tetragonal ZnGaIO6 (P4_2nm), (110) face | band alignment in G0W0 (on r2SCAN's bands) | E_vac − E_VBM at the G0W0 level: 10.16 eV | depth of the G0W0 conduction band minimum below the vacuum level at the most stable surface: 7.27 eV
trigonal PbGeTeO6 (P312), (11-20) face | band alignment in G0W0 (on r2SCAN's bands) | E_vac − E_VBM at the G0W0 level: 8.14 eV | electron affinity χ at the G_0W_0 level: 3.86 eV
tetragonal Ba3SrTi4O12 (I4mm), (310) face | band alignment in G0W0 (on r2SCAN's bands) (remark: a learned potential puts a cut that couldn't be used 0.13 J/m² lower) | E_vac − E_VBM at the G0W0 level: 6.63 eV | depth of the G0W0 conduction band minimum below the vacuum level at the most stable surface: 3.08 eV
triclinic V2W2O11 (P-1), (001) face | band alignment in G0W0 (on r2SCAN's bands) | E_vac − E_VBM at the G0W0 level: 9.22 eV | depth of the G0W0 conduction band minimum below the vacuum level at the most stable surface: 6.00 eV
tetragonal Pb2TiO4 (P4_2/mbc), (110) face, against: water | band alignment in G0W0 (on r2SCAN's bands) (remark: the crystal distorts in a learned potential) | E_vac − E_VBM at the G0W0 level: 5.32 eV | electron affinity χ at the G_0W_0 level: 2.38 eV | G0W0 driving force for photocatalytic hydrogen evolution at pH 7: 1.64 eV | G0W0 driving force for oxygen evolution at pH 7: 0.07 eV | lower of the G0W0 driving forces for HER and OER on the most stable facet at pH 7: 0.07 eV
InNbMoO7 (P21/m), (001) surface | band alignment in G0W0 (on r2SCAN's bands) | E_vac − E_VBM at the G0W0 level: 10.00 eV | depth of the G0W0 conduction band minimum below the vacuum level at the most stable surface: 6.94 eV
LiV3O8 (P21/m), (100) surface | G0W0 from r2SCAN, with the vacuum from r2SCAN | E_vac − E_VBM at the G0W0 level: 7.97 eV | electron affinity χ at the G_0W_0 level: 4.97 eV
rhombohedral Tl3BaCdTa3O14 (R-3m), (11-20) face | G0W0 from r2SCAN, with the vacuum from r2SCAN (remark: a learned potential puts a cut that couldn't be used 0.09 J/m² lower) | E_vac − E_VBM at the G0W0 level: 7.51 eV | electron affinity χ at the G_0W_0 level: 5.39 eV
monoclinic K2TiSeS2 (C2/c), (11-1) face | band alignment in G0W0 (on r2SCAN's bands) (remark: about 0.6 eV more on a face of like energy; the crystal distorts in a learned potential) | E_vac − E_VBM at the G0W0 level: 5.43 eV | depth of the G0W0 conduction band minimum below the vacuum level at the most stable surface: 2.92 eV
rhombohedral Fr3SbTe3 (R3m), (11-20) face, atoms: as cut | band alignment in G0W0 (on r2SCAN's bands) | E_vac − E_VBM at the G0W0 level: 4.65 eV | electron affinity χ at the G_0W_0 level: 2.10 eV
orthorhombic Ga3IO8 (Cmmm), (010) face | band alignment in G0W0 (on r2SCAN's bands) | E_vac − E_VBM at the G0W0 level: 9.14 eV | depth of the G0W0 conduction band minimum below the vacuum level at the most stable surface: 6.77 eV
monoclinic InO(NO3) (P2_1/c), (001) face | band alignment in G0W0 (on r2SCAN's bands) | E_vac − E_VBM at the G0W0 level: 10.32 eV | depth of the G0W0 conduction band minimum below the vacuum level at the most stable surface: 5.70 eV
monoclinic BaSr2As2S6 (Cc), (010) face, against: CdTe | band alignment in G0W0 (on r2SCAN's bands) | E_vac − E_VBM at the G0W0 level: 5.72 eV | electron affinity χ at the G_0W_0 level: 2.28 eV | electron injection barrier from CdTe at the most stable face (G0W0): 2.20 eV | G0W0 valence band offset (hole barrier) from CdTe at the most stable surface: -0.56 eV | minimum carrier injection barrier from CdTe in G0W0: -0.56 eV
monoclinic Ta4V2Re4O29 (C2), (001) face | band alignment in G0W0 (on r2SCAN's bands) | E_vac − E_VBM at the G0W0 level: 10.11 eV | depth of the G0W0 conduction band minimum below the vacuum level at the most stable surface: 7.06 eV
orthorhombic Li3Ba3Lu2BiO9 (C222_1), (110) face | G0W0 from r2SCAN, with the vacuum from r2SCAN | E_vac − E_VBM at the G0W0 level: 4.06 eV | electron affinity χ at the G_0W_0 level: -0.07 eV
tetragonal BiScSnO6 (P4_2nm), (110) face | band alignment in G0W0 (on r2SCAN's bands) | E_vac − E_VBM at the G0W0 level: 8.99 eV | depth of the G0W0 conduction band minimum below the vacuum level at the most stable surface: 6.39 eV
CsGaSi3P4 (P21/m), (001) surface, atoms: as cut | band alignment in G0W0 (on r2SCAN's bands) | E_vac − E_VBM at the G0W0 level: 1.90 eV | electron affinity χ at the G_0W_0 level: -0.52 eV
monoclinic InGa5O8F2 (C2/m), (001) face | band alignment in G0W0 (on r2SCAN's bands) | E_vac − E_VBM at the G0W0 level: 10.56 eV | depth of the G0W0 conduction band minimum below the vacuum level at the most stable surface: 6.12 eV
monoclinic LiMgCd2BeInS6 (P2/m), (001) face | band alignment in G0W0 (on r2SCAN's bands) | E_vac − E_VBM at the G0W0 level: 8.08 eV | electron affinity χ at the G_0W_0 level: 4.71 eV
Ga2S3 (R-3m), (0001) surface | band alignment in G0W0 (on r2SCAN's bands) (remark: the crystal distorts in a learned potential) | E_vac − E_VBM at the G0W0 level: 7.42 eV | depth of the G0W0 conduction band minimum below the vacuum level at the most stable surface: 6.27 eV
monoclinic TiSnMoO7 (P2_1/m), (001) face | band alignment in G0W0 (on r2SCAN's bands) | E_vac − E_VBM at the G0W0 level: 9.89 eV | depth of the G0W0 conduction band minimum below the vacuum level at the most stable surface: 6.24 eV
monoclinic Ga9Sb2IO20F4 (C2/m), (010) face | band alignment in G0W0 (on r2SCAN's bands) | E_vac − E_VBM at the G0W0 level: 9.71 eV | depth of the G0W0 conduction band minimum below the vacuum level at the most stable surface: 6.60 eV
CsCaNdTe3 (Pmmn), (010) surface | band alignment in G0W0 (on r2SCAN's bands) (remark: about 2.3 eV more on a face of like energy; 4f levels left out) | E_vac − E_VBM at the G0W0 level: 2.86 eV | depth of the G0W0 conduction band minimum below the vacuum level at the most stable surface: 0.32 eV
Ba2PF (R-3m), (0001) surface | band alignment in G0W0 (on r2SCAN's bands) | E_vac − E_VBM at the G0W0 level: 3.23 eV | depth of the G0W0 conduction band minimum below the vacuum level at the most stable surface: 1.14 eV